PBEsol+D3(BJ) run on rhombohedral Sb4Se3 (R-3m, no. 166) finished: density of electronic states g(E) within roughly 0.4 eV on either side of the Fermi level = 0.125 states/eV per atom
PBEsol run on orthorhombic ScAgSn (Imm2, no. 44), using the ScAgGa cell parameters finished: density of electronic states g(E) within roughly 0.4 eV on either side of the Fermi level = 0.531 states/eV per atom, maximum phonon frequency at Γ (simulation cell) = 273.6 cm^-1